DFT results

[PBEsol] As1 Ba1 K1 in F-43m: effective mass of electrons = 0.23 m₀
[SG4] Ba3 S4 Sn1 in Pmm2: effective mass of electrons = 0.57 m₀
[HSE03] Mg3 Se1 Te3 Zn1 in Pm: effective mass of electrons = 0.18 m₀
[PBEsol] Au1 Cl1 Cs1 I2 Rb3 in Pm (remark: doubtful): effective mass of electrons = 0.75 m₀